Crystal & Space group & System & Functional & Calculated band gap [eV] \\
\hline
orthorhombic ordered Cu2ZnSi0.5Ge0.5Se2Te2 & Amm2, no. 38 & cell parameters taken from Cu4Zn2SiGeS4Te4 & r2SCAN & 0.00 \\
tetragonal AgCuIn2Te4 & I-42m, no. 121 & - & PBEsol & 0.00 \\